First-principles data

## Zr2SnSiO8 [I-4m2]
GGA-PBE results
electron band mass: 0.71 m0

## monoclinic In1 S1 [C2/m], isolated sheet, 2-layer
PBE+D3(BJ) results
remark: doubtful
electron band mass: 0.40 m0

## trigonal Al1 B2 In3 N6 [P31m]
GGA-PBE results
electron band mass: 0.15 m0

## orthorhombic Cd2 Mg2 S1 Se1 Te2 [Pmm2]
WC results
electron band mass: 0.14 m0

## monoclinic Mo1 Nb1 Re1 S6 [Cm], isolated sheet, 3-layer
r2SCAN+D3(BJ)-ATM results
electron band mass: 0.68 m0

## orthorhombic ordered In0.4Al0.6Sb [Imm2]
rev-vdW-DF2 results
electron band mass: 0.03 m0

## tetragonal Ag1 Cl2 Na1 [P4/mmm]
GGA-PBE results
electron band mass: 0.31 m0

## cubic Ba1 La1 O6 P1 Pb1 [F-43m]
RPBE results
remark: doubtful
electron band mass: 0.49 m0

## monoclinic In1 N6 Sc3 Y2 [Cm]
GGA-PBEsol results
electron band mass: 0.34 m0

## alpha-MgSO4
r2SCAN+D4 results
electron band mass: 0.51 m0

## monoclinic Mo2 S6 W1 [Cm]
DFT-LDA results
remark: doubtful
electron band mass: 0.59 m0

## SiGeCO2 [C2221]
PBE+D3(BJ) results
electron band mass: 0.53 m0

## monoclinic Al1 As3 Ga2 In2 P2 [Cm]
PBEsol+D3(BJ) results
electron band mass: 0.05 m0

## 3R-MoSSe, isolated sheet, 1 layer thick
DFT-LDA results
electron band mass: 0.54 m0

## monoclinic Al2 Nb1 O8 Ta1 [Cm]
GGA-PBEsol results
electron band mass: 1.44 m0

## monoclinic ordered Sn0.25Si0.75O2 [C2]
PBE+D3 results
electron band mass: 0.75 m0

## Ge6 Pb2 S3 Se5, isolated sheet
GGA-PBE results
electron band mass: 0.33 m0

## trigonal Al3 Ga1 In2 P6 [P31m]
GGA-PBEsol results
electron band mass: 0.33 m0

## monoclinic Mo1 Se1 Te1 [Pm]
optB88-vdW results
remark: doubtful
electron band mass: 0.60 m0

## trigonal ordered In0.5Ga0.5S [P-3m1], isolated sheet, 3-layer
PBE+D3(BJ) results
electron band mass: 0.20 m0

## monoclinic Ge2 S1 Se3 Sn2 [Pm], isolated sheet, 1 layer thick
DFT-LDA results
electron band mass: 0.43 m0

## rhombohedral Br12 Cs4 Hf1 Zr1 [R-3m]
GGA-PBEsol results
remark: doubtful
electron band mass: 1.80 m0

## MgZn2CdO4 [Pm]
GGA-PBE results
electron band mass: 0.18 m0

## Pb4HfZrTi2O12 [I4mm]
GGA-PBE results
electron band mass: 0.82 m0